DFT results

Formula & Symmetry & Method & Volume [Å³/atom] \\
\hline
Li₂RhInO₄ & P3̄m1, No. 164 & DFT-PBEsol & 12 \\
YAgTe2 & P-421m & DFT (LDA) & 28 \\